DFT results

r²SCAN+D4 run on monoclinic (S4Br2)(BBr3)2 (C2) finished: formation energy = -0.30 eV/atom
DFT (r2SCAN) run on rhombohedral Na2TlIn3 (R-3m) finished: formation energy = -0.13 eV/atom
PBEsol+DMFT at 1200 K with a fixed double counting, paramagnetic run on tetragonal Co5NiPt2 (P4/mmm), double counting: fixed, kelvin: 1200 finished: paramagnet's gap by DMFT = 0.0 eV, mass enhancement by DMFT = 2.5, electronic heat capacity coefficient γ by DMFT, per formula unit = 142.0 mJ/(mol K²), paramagnet's largest lasting local moment along one axis by DMFT = 1.3 μB, largest instantaneous local moment along one axis by DMFT = 1.78 μB
r²SCAN+U run on hexagonal rubidium manganese fluoride (RbMnF3) (P63/mmc) finished: density = 3.78 g/cm³, energy above competing phases = 123 meV/atom [lab value: RbMnF3 (Pm-3m): density = 4.31 g/cm³]